Ru₂La₂Si₂O (space group P-4m2, #115) / GGA-PBEsol / bulk modulus B 92 GPa
Ge₀.₀₆₂₅Si₀.₉₃₇₅/Ge₀.₆₅₆₂₅Si₀.₃₄₃₇₅ on a (001) Si₀.₆₂₅Ge₀.₃₇₅ substrate / HSE06 + SOC / conduction band step from Ge0.0625Si0.9375 to Ge0.65625Si0.34375 0.426 eV / valence band step from Ge0.65625Si0.34375 to Ge0.0625Si0.9375 -0.467 eV / calculated band gap of Ge0.0625Si0.9375 0.892 eV / calculated band gap of Ge0.65625Si0.34375 0.851 eV
HfSi₂/GaP(001) interface / r2SCAN with HSE06 band edges (remark: this method failed a lab check: a barrier's change between two contacts on one III–V crystal; this method failed a lab check: a barrier's change between two nitrides or other such compounds on Si or Ge) / n-type barrier height 1.20 eV / p-type barrier height 1.04 eV
P42/mnm MgF2(100) on R3c BiAlO3(11-20) / r2SCAN+rVV10 with HSE06 band edges / valence band step from BiAlO₃ to MgF₂ -3.32 eV / conduction band step from BiAlO₃ to MgF₂ 2.63 eV
Ia-3 In2O3(100) on Fd-3m Gd2Ti2O7(100) / r2SCAN+rVV10 with HSE06 band edges (remark: 4f levels left out) / valence band step from Gd₂Ti₂O₇ to In₂O₃ 0.174 eV / conduction band step from Gd₂Ti₂O₇ to In₂O₃ -1.71 eV
I4/mmm Ba₂ZnN₂(001) with an I-42d AgAlS₂(101) overlayer / r2SCAN+rVV10 / work of separation (WoS) 1.12 J/m2 / shortest film–substrate distance 1.79 Å / dipole potential step across the interface 2.93 eV
Pnna GeAsSe(001) with a P4₂/nmc HgI₂(001) overlayer / r2SCAN+rVV10 / work of separation (WoS) 0.183 J/m2 / shortest film–substrate distance 3.73 Å / dipole potential step across the interface 0.0751 eV
P6₃/mmc WS₂(0001) with a P3₁21 GeO₂(10-10) overlayer / r2SCAN+rVV10 / shortest film–substrate distance 2.58 Å
P63/mmc Ti(10-10) on Fm-3m CaO(100) / r2SCAN+rVV10 / shortest film–substrate distance 2.06 Å / dipole potential step across the interface 3.37 eV
Al₂Hf₆O (space group Fm-3m, #225) / r²SCAN / density 11.42 g cm⁻³ / decomposition energy (negative if stable) 88 meV per atom / E_coh 6.15 eV atom⁻¹ / electronic density of states at the Fermi level N(EF) 0.05 per eV per atom
I4/mmm Ca₄Sb₂O(001)/Pm-3m Ca₃BiN(110) heterojunction / r2SCAN+rVV10 with HSE06 band edges / valence band step from Ca₃BiN to Ca₄Sb₂O -1.41 eV / conduction band step from Ca₃BiN to Ca₄Sb₂O -0.752 eV
Fd-3m LaNi2(111) on F-43m AlSb(111)A, fit 3 / r2SCAN+rVV10 / shortest film–substrate distance 2.40 Å / dipole potential step across the interface -0.430 eV
SrB₂F₈ (space group P-4n2, #118) / HSE / calculated direct band gap 10.43 eV
Fm-3m CaF₂(111) with a Pm-3m LaB₆(111) overlayer / r2SCAN+rVV10 (remark: this method failed a lab check: work of separation) / work of separation (WoS) 0.522 J/m2
Sc(0001) on top of LaScO₃(100) / r2SCAN+rVV10 with HSE06 band edges / n-type barrier height 1.08 eV
P6₃/mmc MoS₂(0001)/P-3m1 HfSe₂(0001) heterojunction / r2SCAN+rVV10 with HSE06 band edges / valence band step from HfSe₂ to MoS₂ 0.0336 eV / conduction band step from HfSe₂ to MoS₂ 0.481 eV
F-43m GaN(100)/F-43m BP(100) heterojunction, lattice match 2 / r2SCAN+rVV10 with HSE06 band edges / valence band step from BP to GaN -1.93 eV / conduction band step from BP to GaN -0.881 eV
GaZnRh₂ (space group Fm-3m, #225) / r²SCAN / ΔEf -0.68 eV atom⁻¹
ZnTi₃Hf₂B₈ (space group R-3m, #166) / r²SCAN / mean atomic volume 10.2 Å³/atom
Ca2Bi2O7 (space group Fd-3m), share: 35 / HSE06 with 35% exact exchange / HSE06 bandgap (35% HF exchange) 0.00 eV
ThBaN₂ (space group P6₃/mmc, #194) / r²SCAN / −ΔE for reaction with Mg(s) 0.16 eV per Mg atom / weight gain in the first step of magnesium uptake 6.1 %
Fm-3m Ag(100) on Pnma YF3(010) / r2SCAN+rVV10 (remark: this method failed a lab check: work of separation) / work of separation (WoS) 0.380 J/m2
P4₂/mnm MgF₂(101)/R-3 La₄Ti₃O₁₂(01-12) heterojunction / r2SCAN+rVV10 with HSE06 band edges / valence band step from La₄Ti₃O₁₂ to MgF₂ -2.25 eV / conduction band step from La₄Ti₃O₁₂ to MgF₂ 2.89 eV
NiSrTeO₆(2-1-12) surface (space group P312, #149) / band alignment in G0W0 (on r2SCAN's bands) / E_vac − E_VBM at the G0W0 level 7.34 eV / EA (G0W0) 4.30 eV
P6₃/mmc BN(0001) with a P6₃/mmc Ti₂GaN(0001) overlayer / r2SCAN+rVV10 (remark: this method failed a lab check: work of separation) / work of separation (WoS) 0.933 J/m2
P63/mmc BN(0001) on P-3m1 Ho2O2Se(0001) / r2SCAN+rVV10 / work of separation (WoS) 0.382 J/m2 / shortest film–substrate distance 3.11 Å / dipole potential step across the interface -0.301 eV
Pmn2₁ Cu₃PSe₄(110) with an I4₁/amd Sn(110) overlayer / r2SCAN+rVV10 / shortest film–substrate distance 2.59 Å / dipole potential step across the interface -0.0821 eV
F-43m InAs(110) with a Fm-3m K₂Pt(110) overlayer / r2SCAN+rVV10 / work of separation (WoS) 0.992 J/m2 / shortest film–substrate distance 2.42 Å / dipole potential step across the interface -2.20 eV
Zr(0001) on top of LiYF₄(112) / r2SCAN+rVV10 / film–substrate separation 1.81 Å
I4₁/amd ScPO₄(100)/P6₃/mmc WSe₂(0001) heterojunction / r2SCAN+rVV10 with HSE06 band edges / valence band step from WSe₂ to ScPO₄ -3.88 eV / conduction band step from WSe₂ to ScPO₄ 1.42 eV
Pnma LaYO3(001) on P42/mnm GeO2(110), fit 2 / r2SCAN+rVV10 with HSE06 band edges / valence band step from GeO₂ to LaYO₃ -0.135 eV / conduction band step from GeO₂ to LaYO₃ 2.47 eV
TiN/BeTe(001) interface / r²SCAN / interfacial energy per unit area (γ_int) 1.40 J/m2